Calculated properties

Ba2LaO6Ta (space group Fm-3m) by PBEsol → ρ 7.061 g/cm^3, average nearest-neighbour interatomic distance 2.241 Å, unit-cell edge length a 8.660 Å, average distance from the La site to its 6 nearest neighbors 2.338 Å
P2PtZr (space group P4/nmm) by PBE → ρ 8.886 g/cm^3, average nearest-neighbour interatomic distance 2.636 Å, unit-cell edge length a 3.765 Å, length of lattice vector c 9.183 Å, average distance from the Pt site to its 8 nearest neighbors 2.610 Å
B3 MgS by PBEsol → ρ 2.076 g/cm^3, average nearest-neighbour interatomic distance 2.446 Å, unit-cell edge length a 5.649 Å, shortest interatomic distance involving Mg 2.446 Å; vs experiment: a = 5.62 Å (zincblende); MgS (cubic, Fm-3m): density 2.68 g/cm³ (298 K)
AlInAs2 (space group P-3m1) by rVV10 → ρ 4.571 g/cm^3, average nearest-neighbour interatomic distance 2.629 Å, unit-cell edge length a 4.037 Å, length of lattice vector c 15.01 Å, average distance from the In site to its 4 nearest neighbors 2.892 Å